Calculated properties

- trigonal ScAgP2S6 (P-31c, no. 163): r2SCAN meta-GGA electronic part of the relative permittivity (εel) 6.08
- monoclinic NbLi2SbO6 (C2, no. 5): r2SCAN meta-GGA electronic part of the relative permittivity (εel) 3.79, frequency of the softest optical mode at the Brillouin-zone center 81 cm^-1, ω_max(Γ) with LO–TO splitting 752 cm^-1, lowest IR-active phonon frequency 81 cm^-1, birefringence in the static limit 1.91
- cubic ZrRaS3 (Pm-3m, no. 221): r2SCAN meta-GGA electronic part of the relative permittivity (εel) 8.48
- orthorhombic AuLaO3 (Pnma, no. 62): r2SCAN meta-GGA electronic part of the relative permittivity (εel) 5.65, frequency of the softest optical mode at the Brillouin-zone center 29 cm^-1, ω_max(Γ) with LO–TO splitting 660 cm^-1
- monoclinic Hg2Sb3Cl (C2/c, no. 15): r2SCAN meta-GGA electronic part of the relative permittivity (εel) 12.60
- K2BaO2 (P-3m1): r2SCAN meta-GGA electronic part of the relative permittivity (εel) 3.34
- monoclinic ordered Na0.5Li0.5B6C (Pm, no. 6): r2SCAN meta-GGA electronic part of the relative permittivity (εel) 6.99, frequency of the softest optical mode at the Brillouin-zone center 183 cm^-1, ω_max(Γ) with LO–TO splitting 1484 cm^-1
- orthorhombic BiSeI (bismuth selenoiodide) (Pmmn, no. 59): r2SCAN meta-GGA electronic part of the relative permittivity (εel) 12.85
- rhombohedral Sn3KSbTe5 (R3m, no. 160): r2SCAN meta-GGA electronic part of the relative permittivity (εel) 25.55
- orthorhombic BN (boron nitride) (Cmme, no. 67): r2SCAN meta-GGA electronic part of the relative permittivity (εel) 4.00; vs observed: BN (zincblende, F-43m): electronic permittivity = 4.5
- β-rubidium oxalate: HSE06 hybrid DFT electronic part of the relative permittivity (εel) 2.29, frequency of the softest optical mode at the Brillouin-zone center 34 cm^-1, ω_max(Γ) with LO–TO splitting 1760 cm^-1
- rhombohedral Cu3Na3P2 (R-3m, no. 166): r2SCAN meta-GGA electronic part of the relative permittivity (εel) 12.30
- monoclinic K2TeI2Cl4 (C2/m, no. 12): r2SCAN meta-GGA electronic part of the relative permittivity (εel) 3.91
- PbGeBr2Cl2 (Pm): r2SCAN meta-GGA electronic part of the relative permittivity (εel) 4.46
- monoclinic CsLa(SO4)2 (cesium lanthanum sulfate) (P21/c, no. 14): r2SCAN meta-GGA electronic part of the relative permittivity (εel) 2.65, frequency of the softest optical mode at the Brillouin-zone center 39 cm^-1, ω_max(Γ) with LO–TO splitting 1204 cm^-1
- monoclinic NbS2ICl (C2/m, no. 12): r2SCAN meta-GGA electronic part of the relative permittivity (εel) 6.05
- cubic Cs2CF6 (Fm-3m, no. 225): HSE06 hybrid DFT electronic part of the relative permittivity (εel) 2.01, frequency of the softest optical mode at the Brillouin-zone center 63 cm^-1, ω_max(Γ) with LO–TO splitting 787 cm^-1
- Al2TeO6 (P42/mnm): r2SCAN meta-GGA electronic part of the relative permittivity (εel) 3.54, frequency of the softest optical mode at the Brillouin-zone center 154 cm^-1, ω_max(Γ) with LO–TO splitting 862 cm^-1, mean polar phonon frequency 423 cm^-1
- Cs2GeO3 (Cmcm): r2SCAN meta-GGA electronic part of the relative permittivity (εel) 2.94
- tetragonal Au2Sr5O8 (I4/mmm, no. 139): r2SCAN meta-GGA electronic part of the relative permittivity (εel) 4.27, frequency of the softest optical mode at the Brillouin-zone center 78 cm^-1, ω_max(Γ) with LO–TO splitting 619 cm^-1
- orthorhombic TaCsB2O6 (Pmn21, no. 31): r2SCAN meta-GGA electronic part of the relative permittivity (εel) 3.21, frequency of the softest optical mode at the Brillouin-zone center 14 cm^-1, ω_max(Γ) with LO–TO splitting 1533 cm^-1, mean polar phonon frequency 119 cm^-1, ionic contribution to the static dielectric constant 10.9
- trigonal TaO2F (tantalum dioxyfluoride) (P3121, no. 152): r2SCAN meta-GGA electronic part of the relative permittivity (εel) 3.72, frequency of the softest optical mode at the Brillouin-zone center 111 cm^-1, ω_max(Γ) with LO–TO splitting 1040 cm^-1
- orthorhombic W2VKO9 (Cmm2, no. 35): r2SCAN meta-GGA electronic part of the relative permittivity (εel) 5.10, frequency of the softest optical mode at the Brillouin-zone center -58 cm^-1, ω_max(Γ) with LO–TO splitting 1030 cm^-1
- rhombohedral Ba3WO6 (tribarium tungstate) (R-3, no. 148): r2SCAN meta-GGA electronic part of the relative permittivity (εel) 4.20, frequency of the softest optical mode at the Brillouin-zone center 69 cm^-1, ω_max(Γ) with LO–TO splitting 793 cm^-1, mean polar phonon frequency 94 cm^-1
- monoclinic Mo2WTe2O15 (Cc, no. 9): r2SCAN meta-GGA electronic part of the relative permittivity (εel) 5.37, greatest of the three principal refractive indices 2.44, max. principal BEC of Mo 7.96 e
- orthorhombic NbTiInN4 (Ima2, no. 46): r2SCAN meta-GGA electronic part of the relative permittivity (εel) 9.69, frequency of the softest optical mode at the Brillouin-zone center 60 cm^-1, ω_max(Γ) with LO–TO splitting 828 cm^-1, mean polar phonon frequency 72 cm^-1
- orthorhombic NaMgPO4 (sodium magnesium phosphate) (Pca21, no. 29): r2SCAN meta-GGA electronic part of the relative permittivity (εel) 2.24
- triclinic NbOI2 (niobium oxide diiodide) (P-1, no. 2): r2SCAN meta-GGA electronic part of the relative permittivity (εel) 6.95
- tetragonal BeCu2Cl4 (I-42m, no. 121): r2SCAN meta-GGA electronic part of the relative permittivity (εel) 3.48, wavenumber of the softest optical phonon 60 cm^-1, ω_max(Γ) with LO–TO splitting 567 cm^-1, vibrational frequency of copper moving in phase with its own copies 109 cm^-1
- tetragonal Rb2TeBr4 (P4/mmm, no. 123): r2SCAN meta-GGA electronic part of the relative permittivity (εel) 3.23
- monoclinic TiOF2 (titanium oxydifluoride) (Cc, no. 9): r2SCAN meta-GGA electronic part of the relative permittivity (εel) 3.30
- rhombohedral LuCa2AsO6 (R-3, no. 148): r2SCAN meta-GGA electronic part of the relative permittivity (εel) 3.86, frequency of the softest optical mode at the Brillouin-zone center 107 cm^-1, ω_max(Γ) with LO–TO splitting 780 cm^-1, mean polar phonon frequency 158 cm^-1